First-principles data

| Formula | Symmetry | Theory | Remark | net magnetization [Bohr magnetons per atom] |
|---|---|---|---|---|
| Bi2HfO4Se | P2_1/c | r²SCAN+rVV10 | - | 0.00 |
| Ag2Ni2Mn3FePd2(PO4)6 | C2 | r²SCAN+U | - | 0.00 |
| LiNi2Al intermetallic | Fm-3m | r2SCAN | - | 0.08 |
| Sc8O7N | Fm-3m | r2SCAN | - | 0.00 |
| Cs2ZnSnTe4 | Fddd | r²SCAN+rVV10 | - | 0.00 |
| LaZnGeH | P3m1 | HSE06 | - | 0.00 |
| 3R-tungsten disulphide | R3m | r²SCAN+rVV10 | - | 0.00 |
| ferric vanadate | I4_1md | r²SCAN+U | - | 0.00 |
| lithium palladium hydride (LiPdH2) | I4_1/amd | r2SCAN | - | 0.00 |
| cerium hafnium oxide (CeHf7O16) | P1 | HSE06 | - | 0.00 |
| Si2(CN2)N2 | C2 | r²SCAN+rVV10 | - | 0.00 |
| BaTa3O8 | Cmmm | r2SCAN | - | 0.00 |
| lithium iridium tin silicide (LiIr2SnSi2) | P6_3/mmc | r2SCAN | - | 0.00 |
| ErScSeS2 | Pnma | r2SCAN | 4f moments left out | 0.00 |
| NaBi3S4 | C2/m | optB86b-vdW | - | 0.00 |
| CaMnO3 | Cmcm | r²SCAN+U | - | 0.60 |